Task: estimate the vdW-DF-C09 result for a neutral vacancy on the Si sublattice (V_Si) (site 1 of 2) in C2SiW (P3m1, No. 156) (32-atom supercell).
Answer: density of states within about 0.4 eV of the Fermi level 0.390 states/eV per atom

Task: estimate the GGA-PBEsol result for C5Hf3Ta2 (Immm, No. 71).
Answer: density of states within about 0.4 eV of the Fermi level 0.247 states/eV per atom

Q: What does r²SCAN give for BC2NbV2 (P3m1, No. 156)?
A: The density of states within about 0.4 eV of the Fermi level is 0.472 states/eV per atom and the energy of mixing from V2NbC3 and V2NbB3 in the P-3m1 structure is 21.50 meV/atom.

Q: What does r²SCAN give for As replacing C (As_C) (site 1 of 6) in C2SiTa (P3m1, No. 156) (1/24 substitution)?
A: The density of states within about 0.4 eV of the Fermi level is 0.143 states/eV per atom.

Task: estimate the GGA-PBE result for a neutral C vacancy (site 4 of 5) in HfTa3WC5 (Cm) (30-atom cell).
Answer: density of states within about 0.4 eV of the Fermi level 0.315 states/eV per atom

Q: What does GGA-PBE give for a neutral vacancy on the Se sublattice (V_Se) in 2H-NbSe2 (24-atom supercell) (remark: doubtful)?
A: The density of states within about 0.4 eV of the Fermi level is 0.536 states/eV per atom.

Q: What does r2SCAN+SOC give for a neutral Si self-interstitial (Si_i) in BaSc4Si3 (P4/mmm, No. 123) (32-atom supercell)?
A: The density of states within about 0.4 eV of the Fermi level is 0.549 states/eV per atom.

Task: estimate the vdW-DF-cx result for a neutral H interstitial defect (H_i) in fcc Cu (27-atom supercell).
Answer: density of states within about 0.4 eV of the Fermi level 0.273 states/eV per atom

Q: What does r2SCAN+rVV10 give for FePd (R-3m)?
A: The density of states within about 0.4 eV of the Fermi level is 0.810 states/eV per atom, the spin polarisation near the Fermi level is -66.81 % and the largest spin moment on one atom is 3.138 μB.
Experimentally, FePd (CuAu type, P4/mmm) has an ordered moment of 2.9 μB (for Fe, ordered state).

Task: estimate the GGA-PBEsol result for a neutral O vacancy in rutile VO2 (P42/mnm) (24-atom cell).
Answer: density of states within about 0.4 eV of the Fermi level 0.570 states/eV per atom, spin polarisation near the Fermi level 48.88 %, net spin moment of the cell 8.044 μB and largest spin moment on one atom 1.327 μB

Task: estimate the LDA result for P substituting for As in InGa2AsSb2 (P3m1) (1 in 4).
Answer: density of states within about 0.4 eV of the Fermi level 0.095 states/eV per atom

Q: What does GGA-PBE give for Au replacing Co (Au_Co) in B2CoNi (Amm2, No. 38) (16.7% Au-doped)?
A: The density of states within about 0.4 eV of the Fermi level is 0.419 states/eV per atom.

Q: What does GGA-PBEsol give for Fe substituting for Co in Co (Fm-3m) (1 in 27)?
A: The density of states within about 0.4 eV of the Fermi level is 1.115 states/eV per atom, the spin polarisation near the Fermi level is -60.41 %, the net spin moment of the cell is 45.12 μB and the largest spin moment on one atom is 2.546 μB.

Q: What does r2SCAN+rVV10 give for S2Se6TaW2Zr (Pm, No. 6)?
A: The density of states within about 0.4 eV of the Fermi level is 0.445 states/eV per atom.

Q: What does PBE+D4 give for a neutral As self-interstitial (As_i) in Al5As6Ga (C2/m, No. 12) (36-atom supercell)?
A: The density of states within about 0.4 eV of the Fermi level is 0.225 states/eV per atom.

Task: estimate the r²SCAN result for CoSiTi (Pnma, No. 62).
Answer: density of states within about 0.4 eV of the Fermi level 0.738 states/eV per atom

Task: estimate the r²SCAN result for Al replacing Ge (Al_Ge) (site 2 of 3) in ordered WGe0.75Si1.25 (Amm2, No. 38) (1/6 substitution).
Answer: density of states within about 0.4 eV of the Fermi level 0.191 states/eV per atom

Task: estimate the GGA-PBEsol result for La2Pt3AuSi4 (Amm2).
Answer: density of states within about 0.4 eV of the Fermi level 0.398 states/eV per atom

Task: estimate the GGA-PBE result for In replacing Ge (In_Ge) (next to 2 Ge and 8 Mo) in Ge3Mo5 (I4/mcm, No. 140) (16.7% In-doped).
Answer: density of states within about 0.4 eV of the Fermi level 0.630 states/eV per atom

Q: What does r²SCAN give for ordered MnSi0.75Ge0.25 (R3, No. 146)?
A: The density of states within about 0.4 eV of the Fermi level is 0.377 states/eV per atom, the spin polarisation near the Fermi level is -31.60 % and the largest spin moment on one atom is 2.280 μB.

Q: What does GGA-PBE give for Hf2Zr2WC5 (R-3m)?
A: The density of states within about 0.4 eV of the Fermi level is 0.234 states/eV per atom.

Q: What does rVV10 give for neutral antisite W on the Se sublattice (W_Se) (site 1 of 3) in NbSe3TeW (P3m1, No. 156) (24-atom supercell)?
A: The density of states within about 0.4 eV of the Fermi level is 0.638 states/eV per atom.

Q: What does LDA give for P replacing S (P_S) (next to 3 Ta) in S2Se2TaW (P3m1, No. 156) (1/8 substitution)?
A: The density of states within about 0.4 eV of the Fermi level is 0.365 states/eV per atom.

Task: estimate the LDA result for AlGeSr (P-6m2, No. 187).
Answer: density of states within about 0.4 eV of the Fermi level 0.414 states/eV per atom

Q: What does GGA-PBEsol give for Au replacing Ir (Au_Ir) (site 2 of 2) in Ir3V (I4/mmm, No. 139) (1/24 substitution)?
A: The density of states within about 0.4 eV of the Fermi level is 0.784 states/eV per atom.

Task: estimate the GGA-PBE result for As replacing Se (As_Se) in ordered CdS0.5Se0.5 (R-3m, No. 166) (1/7 substitution) (remark: doubtful).
Answer: density of states within about 0.4 eV of the Fermi level 0.235 states/eV per atom

Q: What does GGA-PBEsol give for a neutral H interstitial defect (H_i) in CNNbTa (Pmm2, No. 25) (32-atom supercell)?
A: The density of states within about 0.4 eV of the Fermi level is 0.451 states/eV per atom.

Task: estimate the r2SCAN+rVV10 result for Al2Mg (Cmmm, No. 65).
Answer: density of states within about 0.4 eV of the Fermi level 0.387 states/eV per atom

Task: estimate the r2SCAN+rVV10 result for C40 Ge2Ta.
Answer: density of states within about 0.4 eV of the Fermi level 0.305 states/eV per atom

Q: What does GGA-PBEsol give for Sn substituting for Al in LaNi4Al (P-6m2) (1 in 6)?
A: The density of states within about 0.4 eV of the Fermi level is 0.665 states/eV per atom.

Task: estimate the LDA result for Sb replacing Se (Sb_Se) (site 2 of 4) in HfMoSe4 (P-3m1, No. 164) (12.5% Sb-doped).
Answer: density of states within about 0.4 eV of the Fermi level 0.254 states/eV per atom

Q: What does r²SCAN give for Hg replacing Ga (Hg_Ga) in CuGaS2 (R-3m, No. 166) (1/7 substitution)?
A: The density of states within about 0.4 eV of the Fermi level is 0.354 states/eV per atom.